With TASK, we obtain for an O vacancy near the interface of amorphous SiO2 on β-Ga2O3(010) (0.8 Å into the β-Ga2O3 from interface 1, at a site bonded to 2 Ga + 1 Si) (remark: one site in one model; includes a wider rearrangement of the stack; the same calculation in HSE06 missed its lab check) a (+2/0) charge-state transition level above the valence-band edge of β-Ga2O3 of 2.27 eV.
With HSE, we obtain for interstitial O near the interface of non-crystalline Al2O3 on β-Ga2O3(-201) (4.2 Å into the β-Ga2O3 from interface 1, bonded to 2 O at charge +2, bonded to 3 Ga at charge -2) (remark: one site in one model; not converged with the cell's size; this method missed its lab check) a (0/-2) charge-state transition level above the valence-band edge of β-Ga2O3 of 3.13 eV, a transition level below conduction band of β-Ga2O3 (0/-2) of 1.07 eV, a defect level (0/-2) above EV of a-Al2O3 of 2.43 eV and a (0/-2) charge transition level below the CBM of amorphous Al2O3 of 3.00 eV.